Compound  Case  Theory  Remark  min. principal dielectric constant (static)  Middle eigenvalue of ε<sub>static</sub>  Static dielectric constant ε<sub>s</sub> (largest principal component)
Ca-substituted Ruddlesden-Popper Sr<sub>3</sub>Ti<sub>2</sub>O<sub>7</sub> (4 Ca on Sr sites per 2 f.u.)  lowest arrangement found, stress-free, space group Cmc21, the ideal Ruddlesden-Popper cell's axes a ≤ b, single domain at 0 K and fixed strain  r²SCAN+rVV10 with PBEsol's Born charges and ε∞  this method missed its lab check; a very soft mode makes the permittivity uncertain along one axis; the cell is polar, so this may be a frozen ferroelectric's response  28.6  75.0  207
a (111) superlattice of perovskite SrTiO3 and CaTiO3  2 and 2 cation planes in turn, stress-free, space group P1, pseudocubic axes a ≤ b ≤ c, single domain at 0 K and fixed strain  DFT-PBEsol  the same calculation in r2SCAN+rVV10 missed its lab check; a very soft mode makes the permittivity uncertain normal to the layers; functionals disagree over twofold along one direction; functionals disagree on whether it's polar; the cell is polar, so this may be a frozen ferroelectric's response; omits the quantum motion that keeps real SrTiO3 non-polar  407  455  1410